Task: estimate the AM05 result for ZrRuSn [P-62m, no. 189].
Answer: density of states within about 0.2 eV of the Fermi level 0.598 states/eV per atom

Task: estimate the r²SCAN+rVV10 result for Si3C [R3m, no. 160] (pressure: 10 GPa) (remark: doubtful: the result may owe much to the strain of another method's geometry).
Answer: density of states within about 0.2 eV of the Fermi level 0.198 states/eV per atom and mean Fermi velocity 8.723 10⁵ m/s